Simulation summary

At the r2SCAN level, Na3Sc(BO3)2 (P21/c) shows an avg. on-site spring constant k of Na of 51 N/m, an avg. on-site spring constant k of Sc of 285 N/m, an avg. on-site spring constant k of B of 617 N/m and an avg. on-site spring constant k of O of 308 N/m.
According to r²SCAN+rVV10, Ac$_2$ClI$_2$N (Ibam, no. 72) has an avg. on-site spring constant k of Ac of 143 N/m, an avg. on-site spring constant k of N of 144 N/m, an avg. on-site spring constant k of I of 45 N/m and an avg. on-site spring constant k of Cl of 76 N/m.
At the r²SCAN+rVV10 level, BiKSe$_2$ (R$\bar{3}$m, no. 166) shows an avg. on-site spring constant k of K of 35 N/m, an avg. on-site spring constant k of Bi of 82 N/m and an avg. on-site spring constant k of Se of 69 N/m.
At the r²SCAN+rVV10 level, CaAl2Si2-type As$_2$BaCd$_2$ shows an avg. on-site spring constant k of Ba of 70 N/m, an avg. on-site spring constant k of Cd of 68 N/m and an avg. on-site spring constant k of As of 101 N/m.
According to r²SCAN+rVV10, As$_2$Ca$_4$Te (Fd$\bar{3}$m, no. 227) has an avg. on-site spring constant k of Ca of 77 N/m, an avg. on-site spring constant k of As of 100 N/m and an avg. on-site spring constant k of Te of 61 N/m.
According to r2SCAN, BaO$_9$Si$_3$Sr$_2$ (P$\bar{1}$, no. 2) has an avg. on-site spring constant k of Ba of 90 N/m, an avg. on-site spring constant k of Sr of 126 N/m, an avg. on-site spring constant k of Si of 736 N/m and an avg. on-site spring constant k of O of 297 N/m.
According to r2SCAN, EuZn2Ge2 (P4/nmm) has an avg. on-site spring constant k of Eu of 63 N/m, an avg. on-site spring constant k of Zn of 83 N/m and an avg. on-site spring constant k of Ge of 106 N/m.
According to r²SCAN+U, Ba$_4$HfMn$_3$O$_{12}$ (R$\bar{3}$m, no. 166) has an avg. on-site spring constant k of Ba of 101 N/m, an avg. on-site spring constant k of Mn of 455 N/m, an avg. on-site spring constant k of Hf of 353 N/m and an avg. on-site spring constant k of O of 187 N/m.